Computed values

| formula | space group | system | theory | remark | result |
|---|---|---|---|---|---|
| Si(100)-(2×1)-H with singly H-terminated dimer atoms | - | reaction Si-H* + SiHCl3 → Si-SiHCl2* + HCl (ligand exchange on a hydrogen-ended surface), 1.18 nm² slab cell | r2SCAN+rVV10 | - | R(H-Cl) in the transition-state geometry, new bond 1.89 angstrom; transition-state interatomic distance of the Si–Si bond made in the reaction 2.70 angstrom; TS bond length of the Si–H bond that is cleaved 1.74 angstrom; TS bond length of the Si–Cl bond that is cleaved 2.82 angstrom; lower bound on the imaginary mode frequency at the first-order saddle point 536 cm-1 |
| dehydrated a-SiO2 surface carrying free OH groups (1.4 per nm²) alongside strained, exposed Si atoms | - | F atom (bonded to C; one of 3 alike) of intact adsorbed CF3COOH, surface coverage 0.69 nm⁻² | r2SCAN ΔSCF on r2SCAN+rVV10 geometries | not checked against measurements; one small patch, and a learned potential made the glass; the surface is metastable, as it has a lower form; at best metastable, as a reacted form is lower | F 1s core-level shift (CLS) from the line of F bound to C in gas-phase CF3COOH 0.75 eV; initial-state term of ΔE_B(F 1s) relative to F attached to C in CF3COOH gas 1.37 eV; final-state component ΔE_final of the F 1s shift from F bonded to C in CF3COOH gas -0.62 eV |
| zinc-blende SiGe | F-43m | K migration by the interstitial mechanism, an ordered alloy, path: the lowest for long-range travel, charge +1 | r²SCAN | a rival form or path lies close; not checked against measurements | migration energy E_m at ΔV/V_0 = -1.5% (hydrostatic) 1.493 eV; migration energy E_m at ΔV/V_0 = +1.5% (hydrostatic) 1.439 eV; activation energy for migration in the most favorable orientation, (001) biaxial strain of -2% 1.503 eV; activation energy for migration in the most favorable orientation, (001) biaxial strain of +2% 1.410 eV; migration energy at -1% strain under uniaxial stress along [110], most favorable orientation 1.407 eV; migration energy at +1% strain under uniaxial stress along [110], most favorable orientation 1.386 eV |
| regular Al-Sn bond near the interface of amorphous Al2O3 on SnO(001) | - | 0.7 Å into the SnO from interface 1, total charge 0, reaction: Al-Sn + H2 → Al-H + H-Sn | RPBE | one path at one site in one model; the reactants have a lower arrangement; not checked against measurements | forward barrier height 2.80 eV; reaction energy, ΔE 2.73 eV |
| wurtzite GaN | P63mc | Al on Ga's site, neutral | r²SCAN | - | smallest eigenvalue of the on-site force-constant matrix of Al 20.3 eV/Å²; middle eigenvalue of the on-site force-constant matrix of Al 21.6 eV/Å²; Al self-force constant along the stiffest principal axis 21.6 eV/Å² |
| Ge(111):F (1 F per top Ge) | - | etch step (*Ge)2GeF2 + HF(g) → (*Ge)GeF3 + *GeH (HF breaking the Ge-Ge back bond; once the site has reacted with 1 F2), periodic slab with a lateral area of 1.25 nm² | rev-vdW-DF2//r2SCAN+rVV10 | r2SCAN+rVV10 missed its lab check on barriers; an adsorbed atom starts beneath the surface; other bonds change too | E_act (adsorbed reactants → TS) 1.05 eV; energy of the transition state with respect to the infinitely separated reactants 0.75 eV; reverse activation barrier 0.60 eV; overall energy barrier (largest rise from any state to a later one) 1.05 eV |
| cubic zinc-blende AlN with 8.33% of the cations substituted by Zn and 8.33% by Ti | - | relaxed lattice parameters and positions (zero stress), one Al40Zn4Ti4N48 SQS, no configurational averaging | HSE06 on r2SCAN+rVV10 geometries | not checked against measurements | energy relative to the wurtzite-type (B4) structure 33.3 meV per formula unit |
| reaction Ti(N(CH3)2)2Cl* + AlH3Cl* → TiH(N(CH3)2)2Cl* + AlH2Cl* on Al-terminated Al3Ti(110) | - | - | r2SCAN+rVV10//rev-vdW-DF2 | this method puts whole depositions too far uphill | ΔE of reaction with adsorbates at infinite separation -0.39 eV |
| gas-phase reaction SnMe4 + H2O → SnMe3(OH) + CH4 | - | - | transition-state theory on r2SCAN-D4//PBE0-D3(BJ) | not checked against measurements; the barrier from the reactants' complex may be much higher | lg(k′/s⁻¹) at 200 °C and 100 Pa coreactant partial pressure, pseudo-first-order -9.9; lg(k′/s⁻¹) at 300 °C and 100 Pa coreactant partial pressure, pseudo-first-order -7.5; lg(k′/s⁻¹) at 400 °C and 100 Pa coreactant partial pressure, pseudo-first-order -5.8 |
| first intermediate in the aqueous cleavage of the Si-O bond of Si(OH)2F-OSi(OH)3 (a cluster model of SiO2) by water (helped by acetic acid) | - | 3 further explicit waters, etchant at 1 mol/L, associative path; at this point: adduct | ωB97M-V/SMD//B3LYP-D4 | - | Si(central)–O(leaving) Wiberg index 0.69; IAO-derived charge of the silicon center 1.94 e; IAO partial charge of the leaving oxygen atom -1.03 e |
| pristine (111) face of Cu2O | - | ordered monolayer of the phosphonic acid C6H7O3P (R-PO(OH)2 → RPO3H* + H*, R = phenyl, H* on a surface anion) | BEEF-vdW on rev-vdW-DF2 geometries | this kind of calculation missed its lab check; a non-stoichiometric surface may be more stable; at one density or more, not every molecule is bonded to the surface; at one density or more, protons moved, so the layer isn't quite the equation's product; at one density or more, includes a rearrangement of the surface | grafting density that minimizes the energy per molecule (candidates 3.23 and 4.84) 3.23 molecules/nm² |
| amorphous form of InGaZnO4 | - | O atom (bonded to 2 In and 1 Ga; 3.76 Å from the defect) at an O vacancy (charge 0; the missing O was bonded to 2 In and 2 Zn; nearest metals In at 1.7 Å, Zn at 1.8 Å, In at 2.4 Å, Ga at 3.0 Å and Zn at 3.5 Å) | r²SCAN | not checked against measurements; a learned potential made the glass; includes a lasting rearrangement of the glass; with the core hole its sign may differ | initial-state chemical shift of the O 1s binding energy from its mean in the defect-free film -0.47 eV; ΔE_B(O 1s, initial state) with respect to the same site in the defect-free cell 0.08 eV |
| the reaction CCCHO* → HCO* + C2* on Mo(111) | - | - | optB88-vdW//rev-vdW-DF2 | not checked against measurements | ΔE of reaction with adsorbates at infinite separation 0.09 eV |
| bare Ru(0001) | - | reaction MoCl5 → MoCl4* + Cl* at a full inhibitor layer of pyridine (bound by pyridine → pyridine*; 2.5 per nm²), less one molecule per cell,, 1.57 nm² cell | optB88-vdW//r2SCAN+rVV10 | not checked against measurements | energy of the transition state with respect to the separated reactants -5.09 eV; surface reaction barrier starting from the adsorbed state 0.11 eV; shift of the transition-state energy by the inhibitor, inhibited less uninhibited surface, each at its best site -0.13 eV; reaction energy with the products still adsorbed, referenced to the separated reactants -5.47 eV |
| reaction Ti(CH3)Cl3(g) + 4 Al(CH3)3(g) + 7/2 H2(g) → TiAl(s) + 3 Al(CH3)2Cl(g) + 7 CH4(g) | - | - | optB88-vdW//rev-vdW-DF2 | this method missed its lab check, putting depositions too far uphill | E_elec(products) − E_elec(reactants) -5.17 eV; Gibbs reaction energy at 200 °C, all gases at 1 bar each -4.89 eV; Gibbs reaction energy at 300 °C, all gases at 1 bar each -4.96 eV; Gibbs reaction energy at 400 °C, all gases at 1 bar each -5.01 eV |
| isolated neutral Pd–Sn atom pair | - | lowest electronic state found, unrestricted calculation | scalar-relativistic ωB97M-V | unlike r2SCAN's | number of spin-up minus spin-down electrons with the atoms 0.45 Å apart 0.00; number of spin-up minus spin-down electrons with the atoms 0.6 Å apart 2 |